HSE06 on r2SCAN geometries predicts that an O atom (bonded to 1 In, 1 Ga and 2 Zn at 1.91 to 2.17 Å) in reduced-density amorphous InGaZnO₄ (ρ = 5.24 g cm⁻³) (sample 6, generated by quenching, no defect introduced) (remark: such values missed their lab check; a learned potential made the glass; the sign means little, as η is near 1) has a nuclear quadrupole coupling constant C_Q of ¹⁷O of 2.89 MHz.
LAK on r2SCAN geometries predicts that an O atom (bonded to 2 In and 1 Ga; 3.67 Å from the defect) at interstitial H (charge -1; as a hydroxyl; nearest metals Ga at 2.4 Å, Zn at 2.5 Å, Zn at 2.5 Å, In at 2.6 Å and Ga at 2.8 Å) in amorphous In-Ga-Zn oxide (In:Ga:Zn = 1:2:1) (remark: such values missed their lab check; a learned potential made the glass; metals trap two of the electrons, and in HSE06 such forms are almost never as stable as charge +1) has a nuclear quadrupole coupling constant C_Q of ¹⁷O of 4.95 MHz.
r2SCAN gives an O atom (bonded to 1 Ga and 2 Zn; 3.61 Å from the defect) at interstitial H (charge +1; as a hydroxyl; nearest metals Zn at 2.4 Å, Zn at 2.5 Å, Zn at 2.5 Å, Zn at 2.6 Å and Ga at 2.8 Å) in amorphous In-Ga-Zn-O (In:Ga:Zn = 1:3:6) (remark: such values missed their lab check; a learned potential made the glass) a nuclear quadrupole coupling constant C_Q of ¹⁷O of -4.47 MHz and a quadrupole asymmetry parameter η of 0.85.
r2SCAN gives an O atom (bonded to 3 Ga and 1 Zn; 2.39 Å from the defect) at an O vacancy (charge 0; the missing O was bonded to 3 Ga; nearest metals Ga at 1.5 Å, Ga at 1.7 Å, Ga at 2.3 Å, Ga at 3.1 Å and Zn at 3.1 Å) in amorphous In-Ga-Zn-O (In:Ga:Zn = 1:4:1) (remark: such values missed their lab check; a learned potential made the glass; the sign means little, as η is near 1) a nuclear quadrupole coupling constant C_Q of ¹⁷O of 3.23 MHz and a quadrupole asymmetry parameter η of 0.96.
LAK on r2SCAN geometries predicts that an O atom (bonded to 2 Ga and 1 Zn at 1.86 to 2.06 Å) in amorphous In-Ga-Zn oxide (In:Ga:Zn = 1:1:4) (defect-free, quenched sample 3) (remark: such values missed their lab check; a learned potential made the glass) has a nuclear quadrupole coupling constant C_Q of ¹⁷O of 3.88 MHz.
HSE06 on r2SCAN geometries gives an O atom (bonded to 1 In, 1 Ga and 1 Zn; 3.76 Å from the defect) at interstitial H (charge -1; as a hydroxyl; nearest metals Zn at 2.3 Å, Zn at 2.4 Å, In at 2.5 Å, Zn at 2.8 Å and Zn at 3.1 Å) in amorphous In-Ga-Zn oxide (In:Ga:Zn = 1:1:2) (remark: such values missed their lab check; a learned potential made the glass; metals trap two of the electrons, and in HSE06 such forms are almost never as stable as charge +1) a nuclear quadrupole coupling constant C_Q of ¹⁷O of 3.88 MHz.
HSE06 on r2SCAN geometries predicts that an O atom (of a hydroxyl; neighbours In at 2.23 Å (which has 5 O), In at 2.27 Å (6 O), In at 2.43 Å (6 O); H at 0.980 Å; 0.98 Å from the defect) at an O vacancy holding two H (charge +2; as one H on metal and a hydroxyl; the missing O was bonded to 2 In and 1 Ga; nearest metals Ga at 1.9 Å, In at 2.3 Å, In at 2.3 Å, Ga at 3.6 Å and In at 3.7 Å) in amorphous In-Ga-O with In:Ga = 1:1 (remark: such values missed their lab check; a learned potential made the glass) has a nuclear quadrupole coupling constant C_Q of ¹⁷O of -5.17 MHz and a quadrupole asymmetry parameter η of 0.82.
LAK on r2SCAN geometries gives an O atom (bonded to 2 In and 2 Zn; 2.82 Å from the defect) at interstitial H (charge -1; as H on metal; nearest metals Zn at 1.7 Å, In at 2.0 Å, In at 2.8 Å, In at 3.0 Å and Zn at 3.1 Å) in amorphous In-Ga-Zn-O (In:Ga:Zn = 5:1:6) (remark: such values missed their lab check; a learned potential made the glass; usually not the lowest form at this charge) a nuclear quadrupole coupling constant C_Q of ¹⁷O of 2.32 MHz.
HSE06 on r2SCAN geometries gives an O atom (bonded to 4 Zn; 3.65 Å from the defect) at interstitial H (charge -1; as a hydroxyl; nearest metals Zn at 2.5 Å, Zn at 2.5 Å, Zn at 2.6 Å, Zn at 2.6 Å and Zn at 3.1 Å) in amorphous Ga-Zn oxide (Ga:Zn = 1:5) (remark: such values missed their lab check; a learned potential made the glass; metals trap two of the electrons, and in HSE06 such forms are almost never as stable as charge +1; includes a lasting rearrangement of the glass) a nuclear quadrupole coupling constant C_Q of ¹⁷O of 1.88 MHz.
r2SCAN predicts that an O atom (bonded to 3 Ga; 3.85 Å from the defect) at interstitial H (charge -1; as H on metal; nearest metals Ga at 1.6 Å, Ga at 2.2 Å, Ga at 3.0 Å, Zn at 3.1 Å and Zn at 3.3 Å) in amorphous Ga-Zn-O with Ga:Zn = 1:1 (remark: such values missed their lab check; a learned potential made the glass; usually not the lowest form at this charge) has a nuclear quadrupole coupling constant C_Q of ¹⁷O of 5.91 MHz and a quadrupole asymmetry parameter η of 0.49.
HSE06 on r2SCAN geometries predicts that an O atom (bonded to 4 In; 3.38 Å from the defect) at interstitial H (charge -1; as a hydroxyl; nearest metals In at 2.6 Å, In at 2.7 Å, In at 2.7 Å, In at 2.8 Å and In at 2.9 Å) in amorphous In2O3 (remark: such values missed their lab check; a learned potential made the glass; it may ionize in a larger cell; metals trap two of the electrons, and in HSE06 such forms are almost never as stable as charge +1) has a nuclear quadrupole coupling constant C_Q of ¹⁷O of -1.64 MHz.
HSE06 on r2SCAN geometries predicts that an O atom (neighbours Zn at 1.95 Å (which has 3 O), In at 2.06 Å (4 O), In at 2.12 Å (5 O); 2.58 Å from the defect) at interstitial H (charge -1; as H on metal; nearest metals Zn at 1.6 Å, In at 2.1 Å, In at 2.3 Å, Zn at 2.6 Å and Zn at 3.1 Å) in amorphous In-Zn-O with In:Zn = 1:1 (remark: such values missed their lab check; a learned potential made the glass; usually not the lowest form at this charge; includes a lasting rearrangement of the glass) has a nuclear quadrupole coupling constant C_Q of ¹⁷O of 4.61 MHz and a quadrupole asymmetry parameter η of 0.14.